We ran r2SCAN+rVV10 on a gain peak (mostly the antisymmetric N-H stretch of weakly hydrogen-bonded NH2 bonded to Si) in the infrared difference spectrum (after less before, reacting groups only, field normal to the surface, 20 cm-1 line width) of the step N-H* + SiMe2(NMe2)2 → N-SiMe(NMe2)2* + CH4 on β-Si3N4(0001) covered with NH2 (6.0 nm⁻²) and NH (6.0 nm⁻²) (1.5 nm² per periodic cell) (remark: not checked against measurements; the product may have lower forms) and found that its increase in infrared intensity per cell (equivalent single line of the same height) is 19 km/mol.
When a gain peak (mostly the Si-H stretch of SiH bonded to three Si; the higher in wavenumber of 2 such) in the infrared difference spectrum (after less before, reacting groups only, field normal to the surface, 20 cm-1 line width) of the step Si-H* + SiMe3(NMe2) → Si-SiMe3* + HNMe2 on H-terminated Si(110) (one H per surface Si atom) (1.3 nm² per periodic cell) is calculated with r2SCAN+rVV10 (remark: not checked against measurements; this method's intensities are noisy on Si and Ge, and weak ones by twofold or more; the product may have lower forms), the increase in infrared intensity per cell (equivalent single line of the same height) is 2.9 km/mol.